optB88-vdW run on cubic PdSe₂ finished: mean density of states in a window of roughly ±0.4 eV centred on E_F = 0.579 states/eV per atom